{"formula": "Ga₂SiO₄F₂", "sg": "Pnma", "xc": "r2SCAN", "single-axis rms displacement u_rms (Ga, 0 K) [Å]": 0.035, "single-axis rms displacement u_rms (Si, 0 K) [Å]": 0.038, "single-axis rms displacement u_rms (O, 0 K) [Å]": 0.050, "single-axis rms displacement u_rms (F, 0 K) [Å]": 0.058}
{"formula": "AuInCr₄S₈", "sg": "F4̄3m", "xc": "r2SCAN", "enthalpy of formation [eV atom⁻¹]": -0.92}
{"formula": "barium metatitanate (BaTiO₃)", "sg": "P2₁/m", "xc": "r2SCAN", "vibrational free energy F_vib at T = 50 K [meV atom⁻¹]": 62, "vibrational free energy F_vib at T = 100 K [meV atom⁻¹]": 59, "vibrational free energy F_vib at T = 200 K [meV atom⁻¹]": 46, "vibrational free energy F_vib at T = 298 K [meV atom⁻¹]": 25, "vibrational free energy F_vib at T = 600 K [meV atom⁻¹]": -76, "vibrational free energy F_vib at T = 1000 K [meV atom⁻¹]": -265}
{"formula": "SbAsS3", "sg": "Pnma", "xc": "r2SCAN with spin–orbit coupling", "intrinsic a-axis conductivity per unit relaxation time (σ_a/τ) at T = 900 K [×10¹⁸ per Ω m s]": 0.00078, "σ_bb/τ at zero doping and T = 900 K [×10¹⁸ per Ω m s]": 0.0028, "ratio of c-axis electrical conductivity to relaxation time at 900 K without doping [×10¹⁸ per Ω m s]": 0.00062}